Calculated properties

Crystal & Symmetry & System & Theory & Remark & Volume [Å³/atom] \\
\hline
NaSbSTe & Pmm2 & - & PBE & - & 27 \\
GeSiC2 & P-6m2 & P-6m2 order with 50% unlike pairs & rev-vdW-DF2 & - & 15 \\
Cs2Sr8Si3S5 & Fmm2 & - & MACE-MPA-0 (machine-learned potential) & - & 32 \\
LaScY2O6 & P3m1 & - & MACE-MPA-0 (machine-learned potential) & - & 14 \\
Eu2MnZn4 & P4/nmm & - & PBE+U & - & 22 \\
NiCu2Al & Cmmm & -1.5% biaxial strain in the (010) plane & PBE & - & 12 \\
Zr2NO & R-3m & - & PBEsol & - & 12 \\
MnRhNiSn & F-43m & +2% biaxial strain in the (111) plane & PBEsol & - & 15 \\
BiSbSe3 & Cm & at 4.5 GPa & PBE+D3(BJ) & - & 24 \\
Ti2TaMoAl12 & P4/mmm & - & EAM (force field) & doubtful: it relaxed to a cell whose proportions differ from the given one's by over 8% & 17 \\
BeIBr & Ima2 & -1.2% biaxial strain in the (001) plane & r2SCAN+D3(BJ) & - & 31 \\
HfC & P63mc & - & PET-OMAD-S (machine-learned potential) & - & 14 \\
TaNb3Se8 & P2/m & - & MACE-MPA-0 (machine-learned potential) & - & 22 \\
Co3NiSi4 & R3 & -2% biaxial strain in the (11-20) plane & LDA & - & 10 \\
ScAlIn2N4 & P2/m & - & PBEsol & - & 11 \\
Ga2In2AsSb3 & Pm & - & r²SCAN & - & 30 \\